Calculated properties

With r2SCAN meta-GGA, we obtain for W at the bcc Mo Σ13 (431)[-111] symmetric tilt boundary (most open Mo substitutional site, solute coverage 1/1.01 nm⁻²) (remark: this method missed its lab check) an energy of the segregated solute minus that of the solute on a substitutional site in bulk Mo of 0.10 eV.